Compound	System	Functional	Remark	Result
the aqueous equilibrium [WF6(OH)]⁻ ⇌ [WOF6]²⁻ + H⁺	-	PBE0-D3(BJ)/SMD//B3LYP-D4 with no outer waters and a literature proton hydration energy	the same calculation in ωB97M-V/SMD missed its lab check; the method's mean absolute error on like measurements is 4.1 log units	pKa (25 °C) -4.9
Si(100)-(2×1), with one H on each dimer atom	etch step (*Si)2Si(OH)2 + H2O(g) → (*Si)Si(OH)3 + *SiH (H2O breaking the Si-Si back bond; once the site has reacted with 1 H2O), 1.18 nm² cell	ωB97M-V//r2SCAN+rVV10 with a CCSD(T) cluster correction	r2SCAN+rVV10 missed its lab check on barriers	barrier height measured from the adsorbed state 1.52 eV; ETS − E_separated reactants 1.07 eV; reverse activation energy 1.98 eV
single gas-phase pair of neutral Sc and Tc atoms	lowest electronic state found, classical scattering by the repulsive part of the potential, by centre-of-mass energy	scalar-relativistic CCSD(T)	not checked against measurements; less sure, as one determinant describes the pair poorly	diffusion cross section at 100 eV 3.68 Å²; diffusion cross section at 300 eV 2.38 Å²; diffusion cross section at 1000 eV 1.32 Å²
SiOCH, modeled as methylated amorphous SiO2 with 2.8 Si-CH3 and 1.4 OH per nm²	reaction O-H* + Mo(MeCp)(CO)2(NO) → O-Mo(CO)2(NO)* + MeCpH (Mo(MeCp)(CO)2(NO) = dicarbonyl(methylcyclopentadienyl)(nitrosyl)molybdenum), 1.45 nm² cell, gas at 10 Pa	transition-state theory on r2SCAN+rVV10	this method missed its lab check on sticking probabilities; one patch of a glass that a learned potential made; the slab may have a lower form	Ea(from adsorbed state, 250 °C) in the Arrhenius rate law 1.19 eV; log10 A (s⁻¹), reaction from the adsorbed state, 250 °C 12.5; log10[k(250 °C)/s⁻¹] for the adsorbed precursor state reacting 1.0; decadic logarithm of the reverse reaction rate constant, k in s⁻¹, at 250 °C 8.7; log10 of the reactive sticking probability at 250 °C -11.2